Calculated properties

Crystal; Symmetry; Theory; Result
Cs3Pu2ZrTe6; C2/m, monoclinic; r2SCAN+rVV10; distance to the next valence band of its spin 0.30 eV
TiVPt2; P4/mmm; DFT (r2SCAN); "electrons per atom (filled shells, Ti 3d) 2.9; band centre from the Fermi level (filled shells, Ti 3d) -2.22 eV; electrons per atom (filled shells, V 3d) 3.9; band centre from the Fermi level (filled shells, V 3d) -1.92 eV; electrons per atom (filled shells, Pt 5d) 8.9; band centre from the Fermi level (filled shells, Pt 5d) -4.28 eV"
Ba2In4GaSn3; P-4m2, tetragonal; DFT (r2SCAN); "interband ε2 (0.5 eV) 44; interband ε2 (0.75 eV) 33; interband ε2 (1 eV) 21; interband ε2 (1.25 eV) 20; interband ε2 (1.5 eV) 21; interband ε2 (2 eV) 28"
CaPtZnGe2; I-4m2; DFT (r2SCAN); states at Fermi level with spin-orbit coupling 0.30 per eV per atom
Cs2SiSeS2; C2/m, monoclinic; r2SCAN+rVV10; "electrons per atom (filled shells, Cs 5p) 6.0; band centre from the valence band top (filled shells, Cs 5p) -7.73 eV; electrons per atom (filled shells, Si 3p) 2.2; electrons per atom (filled shells, Se 4p) 4.9; band centre from the valence band top (filled shells, Se 4p) -1.01 eV; electrons per atom (filled shells, S 3p) 4.9"
Mn2NiZn9; P-1; DFT (r2SCAN); energy of formation -0.07 eV/atom
ordered Ga0.25Al0.75N; Cm, monoclinic; r2SCAN shifted to the HSE06 gap; "onset of direct absorption at 1 per μm 4.94 eV; calculated onset above band gap 0.05 eV; onset of direct absorption at 10 per μm 5.73 eV; direct absorption at 589 nm 0.00 per μm; efficiency of an ideal solar cell 0.5 μm thick by direct absorption 0.0 %"
Sr4Cu2WMoO12; P4/m, tetragonal; DFT (r2SCAN); elastic constant (C16) 2.9 GPa
YSc2In; P4/mmm; DFT (r2SCAN); calculated band gap 0.00 eV
MgScInI6; P312, trigonal; r2SCAN+rVV10; "hole mass (in the ab plane) 0.80 m_e; hole mass (along c) 0.46 m_e"
ScVO4; P2/c; DFT (r2SCAN); "quadrupole coupling size (V) 8.21 MHz; highest NQR line (V) 1.75 MHz"
TiVNi; P4/nmm; DFT (r2SCAN); "interband ε2 (0.5 eV) 76; interband ε2 (0.75 eV) 64; interband ε2 (1 eV) 38; interband ε2 (1.25 eV) 31; interband ε2 (1.5 eV) 27; interband ε2 (2 eV) 25"